Computed values

amorphous SiO2 with 4.1 OH per nm², reaction O-[C3H9Si]* + MoO2Cl2 → O-MoOCl2(O[C3H9Si])* at a full inhibitor layer of (dimethylamino)trimethylsilane (bound by SiMe3(NMe2) + H* → SiC3H9* + C2H7N; 2.8 per nm²), 1.45 nm² cell, gas at 10 Pa / transition-state theory on HSE06-D3(BJ)//r²SCAN+rVV10 (remark: not checked against measurements; an unconfirmed saddle; one patch of a glass that a learned potential made; the product can fall back, so it assumes a further step that takes 1 s; the slab has a lower form; with estimated vibrations) / common logarithm of the net per-site reaction rate in s⁻¹ at 250 °C, competition from other reactions ignored: -11.4 / common logarithm of the net per-site reaction rate in s⁻¹ at 400 °C, competition from other reactions ignored: -11.5 / common logarithm of the net per-site reaction rate in s⁻¹ at 550 °C, competition from other reactions ignored: -11.9